Simulation summary

| Compound | Space group | System | Functional | Distance between S and its 4 nearest Ga neighbours [Å] | Longitudinal force constant ΦL(S–Ga) for the 4 Ga atoms nearest to S [eV/Å²] |
|---|---|---|---|---|---|
| zinc-blende GaAs | F-43m | S on As's site, charge +1 | PBEsol | 2.49 | 2.3 |